First-principles data

formula & system & theory & remark & result \\
\hline
bare TiN(100) & Zn atom (in C2H5Zn; bonded to C, and to 2 Ti of the surface) of the adsorbed product of the step ZnEt2 → ZnEt* + Et*, coverage 0.86 per nm² & r2SCAN on r2SCAN+rVV10 geometries & the product may have lower forms & Bader charge of Zn (ground state) 0.16 e; Bader charge of Zn (with the core hole, counting its charge) 0.44 e; adsorbate's gain of Bader electrons with the core hole (which overstates the charge transfer) 0.76 \\
fluorinated wurtzite ZnO(101̄0) (F coverage 11.9 nm⁻²) & surface Zn atom (bonded to O and 2 F, and to Cl of the adsorbate; 0.2 Å below the adsorbate-free surface's top heavy atom) beside intact adsorbed SiMe3Cl, adsorbed at a surface density of 0.75 × 10¹⁴ per cm² & r2SCAN on r2SCAN+rVV10 geometries & the surface is metastable, as it has a lower form; at best metastable, as a reacted form is lower; a bond of the surface opens & Bader charge of Zn (ground state) 1.38 e; Bader charge of Zn (with the core hole, counting its charge) 1.97 e \\